With r2SCAN on HSE06 geometries, we obtain for a complex of a fluorine-on-oxygen substitution and the hydrogen interstitial in θ-Al2O3 [C2/m] (charge -1, spin 1/2, on the O site with 3 Al at a mean 1.83 Å, about C1 symmetry, nucleus: O with 3 Al at 1.78 to 1.85 Å, 3.37 Å from the atom with the most spin) (remark: this charge is never the stable one) a nuclear quadrupole coupling constant of ¹⁷O of 2.94 MHz and an atomic spin population (Voronoi partitioning) of 0.055 electrons.

With LDA, we obtain for Ge/Ce co-substituted Pca2₁ Hf0.5Zr0.5O2 (Ge on 3.12% of cation sites, Ce on 3.12% of cation sites) (zero stress, single Hf15Zr15GeCeO64 SQS, homogeneous polarization switching via the tetragonal phase) (remark: the same calculation in r2SCAN+rVV10 missed its lab check; real films switch at far lower fields) an intrinsic coercive field from the maximum slope of the switching path, forward of 11.6 MV/cm and an ideal coercive field from the steepest point of the switching energy profile, backward of 10.1 MV/cm.